Calculated properties

PET-OMat-S (machine-learned potential) gives Pb₆S₂SeTe₃ [Pmmm] (under biaxial strain of +1.5% in the (001) plane) an energy relative to the unstrained cell of 3.278 meV/atom and a mean in-plane stress, positive in tension of 1.068 GPa.
rev-vdW-DF2 gives zirconium pentatelluride [Cmcm] (ε = +1.5% along [001], all other strain components zero) an energy relative to the unstrained cell of 1.568 meV/atom and a uniaxial stress, positive in tension of 0.925 GPa.